First-principles data

[TASK] interstitial C near the interface of SiO2 on the polar faces of 4H-SiC, 2.4 Å into the 4H-SiC from interface 2, the C face, (000-1), of 4H-SiC against SiO2, bonded to 2 C at charge +2, bonded to 2 C + 2 Si at charge -2 (remark: one site in one model; one charge is only metastable; the same calculation in HSE06 missed its lab check): -1/-2 trap level above the valence band edge of 4H-SiC = 2.98 eV